Calculated properties

compound & case & functional & remark & B$_{VRH}$ [GPa] & shear modulus (Voigt–Reuss–Hill average) [GPa] \\
\hline
tetragonal (P42/nmc) Hf0.5Zr0.5O2 with Sc on 6.25% of the cation sites and Ta on 6.25% of the cation sites & stress-free, one quasi-random Hf14Zr14Sc2Ta2O64 cell & r2SCAN+rVV10 & not checked against measurements & 196 & 60 \\
polar orthorhombic HfO$_2$ (space group 29) with cation-site Gd at 6.25% and compensating O vacancies on 1.56% of the O sublattice & σ = 0, single SQS configuration, Hf$_{30}$Gd$_2$O$_{63}$ & HSE06 & not checked against measurements & 209 & 107 \\
polar orthorhombic ZrO$_2$ (space group Pca2_1) with 12.5% of the cations replaced by Lu and 12.5% by Ta & σ = 0, single SQS configuration, Zr$_{24}$Lu$_4$Ta$_4$O$_{64}$ & LDA & not checked against measurements & 218 & 107 \\
ZrO$_2$, tetragonal, S.G. P42/nmc, cation sites 3.12% La and 3.12% Ta & σ = 0, single SQS configuration, Zr$_{30}$LaTaO$_{64}$ & r2SCAN+rVV10 & not checked against measurements & 180 & 59 \\
polar orthorhombic Hf$_{0.5}$Zr$_{0.5}$O$_2$ (space group 29) with cation-site Tm at 18.8% and compensating O vacancies on 4.69% of the O sublattice & σ = 0, single SQS configuration, Hf$_{13}$Zr$_{13}$Tm$_6$O$_{61}$ & PBEsol & not checked against measurements; the polar phase is strongly distorted & 206 & 85 \\
polar orthorhombic Hf$_{0.5}$Zr$_{0.5}$O$_2$ (space group Pca2_1) with 6.25% of the cations replaced by Sc and 3.12% by W & σ = 0, single SQS configuration, Zr$_{15}$Hf$_{14}$Sc$_2$WO$_{64}$ & LDA & not checked against measurements & 223 & 112 \\
polar orthorhombic (Pca21) ZrO2 with Ni on 9.38% of the cation sites and compensating vacancies on 4.69% of the O sites & stress-free, one quasi-random Zr29Ni3O61 cell & HSE06 & not checked against measurements & 172 & 80 \\
ferroelectric orthorhombic phase of HfO$_2$ with 6.25% Si on cation sites, the dopants filling neighbouring cation layers perpendicular to [010] one after another & Hf$_{30}$Si$_2$O$_{64}$ supercell, zero stress & PBEsol & not checked against measurements; uncertain, as one strain is very soft & 201 & 92 \\
polar orthorhombic ZrO$_2$ (space group 29) with cation-site Yb at 6.25% and compensating O vacancies on 1.56% of the O sublattice & σ = 0, single SQS configuration, Zr$_{30}$Yb$_2$O$_{63}$ & LDA & not checked against measurements & 222 & 101 \\
polar orthorhombic (Pca21) HfO2 with Ba on 6.25% of the cation sites and Mo on 6.25% of the cation sites & stress-free, one quasi-random Hf28Ba2Mo2O64 cell & r2SCAN+rVV10 & not checked against measurements; uncertain, as one strain is very soft & 166 & 91 \\
monoclinic ZrO$_2$, space group P21/c, with Ge substituted on 6.25% of the cation sublattice & σ = 0, single SQS configuration, Zr$_{30}$Ge$_2$O$_{64}$ & r2SCAN+rVV10 & not checked against measurements & 210 & 86 \\
tetragonal (P42/nmc) HfO2 with La on 12.5% of the cation sites and Nb on 12.5% of the cation sites & stress-free, one quasi-random Hf24La4Nb4O64 cell & r2SCAN+rVV10 & not checked against measurements; the tetragonal cell is distorted, and is tetragonal only on average & 181 & 40 \\
La,Y-codoped m-HfO$_2$ (P21/c), 6.25% La and 6.25% Y per cation site, compensating V_O on 3.12% of O sites & σ = 0, single SQS configuration, Hf$_{28}$La$_2$Y$_2$O$_{62}$ & r2SCAN+rVV10 & not checked against measurements & 172 & 91 \\
La–Ge co-doped polar o-phase ZrO$_2$ (Pca2_1) with La on 6.25% and Ge on 3.12% of cation sites, compensated by vacancies on 1.56% of O sites & σ = 0, single SQS configuration, Zr$_{29}$La$_2$GeO$_{63}$ & r²SCAN & not checked against measurements; uncertain, as one strain is very soft & 193 & 80 \\
polar orthorhombic Hf$_{0.5}$Zr$_{0.5}$O$_2$ (space group Pca2_1) with 12.5% of the cations replaced by La and 12.5% by Ta & σ = 0, single SQS configuration, Hf$_{12}$Zr$_{12}$La$_4$Ta$_4$O$_{64}$ & r2SCAN+rVV10 & not checked against measurements; the polar phase is strongly distorted; uncertain, as one strain is very soft & 144 & 62 \\
monoclinic P21/c HfO$_2$ with 12.5% cation-site Eu doping and 3.12% of O sites vacant for charge compensation & σ = 0, single SQS configuration, Hf$_{28}$Eu$_4$O$_{62}$ & r2SCAN+rVV10 & not checked against measurements & 188 & 91 \\